[r2SCAN] Na₂Ba₅Mg₃H₁₈ [R3̄, rhombohedral]: high-frequency dielectric constant ε∞ (r2SCAN) = 3.86
[r2SCAN] Yb2ScTaO6 [R3]: high-frequency dielectric constant ε∞ (r2SCAN) = 10.50
[r2SCAN] GaAl₂Sb₃ [Pmn2₁, orthorhombic]: high-frequency dielectric constant ε∞ (r2SCAN) = 11.46
[r2SCAN] HgCd₃In₈Se₁₆ [P4̄, tetragonal]: high-frequency dielectric constant ε∞ (r2SCAN) = 6.95
[r2SCAN] AgCuAl2S4 [I-4]: high-frequency dielectric constant ε∞ (r2SCAN) = 5.68
[r2SCAN] Li2SnTeO6 [Pnn2]: high-frequency dielectric constant ε∞ (r2SCAN) = 3.52
[r2SCAN] HgCd₂F₆ [Immm, orthorhombic]: high-frequency dielectric constant ε∞ (r2SCAN) = 2.87
[r2SCAN] HgCdBe₃Se₅ [P2₁, monoclinic]: high-frequency dielectric constant ε∞ (r2SCAN) = 6.58
[r2SCAN] CuHgZnBeAlTe₅ [C2, monoclinic]: high-frequency dielectric constant ε∞ (r2SCAN) = 8.86
[r2SCAN] BaMgTe₂ [R3̄m, rhombohedral]: high-frequency dielectric constant ε∞ (r2SCAN) = 6.59
[r2SCAN] Ti₂OsIr₂Ge₂ [F4̄3m, cubic]: high-frequency dielectric constant ε∞ (r2SCAN) = 23.28
[r2SCAN] Y₃AgCu₂Se₆ [P31m, trigonal]: high-frequency dielectric constant ε∞ (r2SCAN) = 8.08
[r2SCAN] InBF₄ [Pnma, orthorhombic]: high-frequency dielectric constant ε∞ (r2SCAN) = 2.49
[r2SCAN] Zn4Ta2O9 [P-3c1]: high-frequency dielectric constant ε∞ (r2SCAN) = 4.48
[r2SCAN] KNaB₂Te₂O₁₀ [Pna2₁, orthorhombic]: high-frequency dielectric constant ε∞ (r2SCAN) = 3.17
[r2SCAN] MgZn₈P₂Se₆ [Imm2, orthorhombic]: high-frequency dielectric constant ε∞ (r2SCAN) = 7.03
[r2SCAN] Na₂ThMoO₆ [Cmc2₁, orthorhombic]: high-frequency dielectric constant ε∞ (r2SCAN) = 3.25
[r2SCAN] Cs₂PbTiO₄ [R3̄m, rhombohedral]: high-frequency dielectric constant ε∞ (r2SCAN) = 3.31
[r2SCAN] InAl₂Sb₃ [P4̄m2, tetragonal]: high-frequency dielectric constant ε∞ (r2SCAN) = 11.35
[r2SCAN] Cu₃PS₄ [I4̄2m, tetragonal]: high-frequency dielectric constant ε∞ (r2SCAN) = 9.09
[r2SCAN] K₃TlTaO₃F₃ [I4mm, tetragonal]: high-frequency dielectric constant ε∞ (r2SCAN) = 3.01
[r2SCAN] BaLuHO₂ [Imma, orthorhombic]: high-frequency dielectric constant ε∞ (r2SCAN) = 4.20
[r2SCAN] AlTe [P63/mmc]: high-frequency dielectric constant ε∞ (r2SCAN) = 7.53
[r2SCAN] Li2TiTeO6 [Pnn2]: high-frequency dielectric constant ε∞ (r2SCAN) = 4.18